DFT results

DFT-PBEsol gives LiCu₂VS₃Se (Cm) an incompressibility of 28 GPa.